Computed values

Compound & Space group & Functional & Net moment [μB per atom] \\
\hline
Li5Al3Si2P2 & P-4m2 & HSE06 & 0.00 \\
GeS & C2/m & r2SCAN+D4 & 0.00 \\
orthorhombic CaI$_{3}$(SCN) & Pmn2$_{1}$, #31 & r2SCAN & 0.00 \\
Sc2TcAg2 & I4/mmm & PBEsol & 0.00 \\
YO(OH) & P21/m & r2SCAN+D4 & 0.00 \\
monoclinic WOSBr & C2, #5 & r2SCAN+rVV10 & 0.00 \\
ZrNCl & P4/nmm & r2SCAN & 0.00 \\
rhombohedral PbSnSe$_{2}$ & R-3m, #166 & r2SCAN+rVV10 & 0.00 \\
cubic Nb & Im-3m, #229 & r2SCAN & 0.00 \\
AcGaF6 & R-3 & r2SCAN+rVV10 & 0.00 \\
tetragonal Sr$_{2}$GaTaO$_{6}$ & I4/m, #87 & HSE06 & 0.00 \\
orthorhombic ScGe$_{2}$F$_{7}$ & Immm, #71 & r2SCAN+D4 & 0.00 \\
trigonal LiLuMgN$_{2}$ & P3m1, #156 & r2SCAN & 0.00 \\
rhombohedral TlLuSe$_{2}$ & R-3m, #166 & r2SCAN+rVV10 & 0.00 \\
trigonal Nb$_{2}$In$_{7}$C & P-3m1, #164 & PBEsol & 0.00 \\
defect chalcopyrite CdAl$_{2}$S$_{4}$ & I-4, #82 & r2SCAN & 0.00 \\